We ran PET-MAD-S 1.6 (machine-learned potential) on Al2C (space group No. 194) (remark: without LO-TO splitting) and found that its highest zone-center phonon is 612 cm⁻¹.

We ran r2SCAN-L on CdSn2Se2Te (space group No. 156) (-1.5% biaxial strain in the (0001) plane) and found that its density of states within about 0.2 eV of the Fermi level is 0.037 states/eV per atom, its energy relative to the unstrained cell is 3.660 meV/atom and its mean in-plane stress, positive in tension is -1.117 GPa.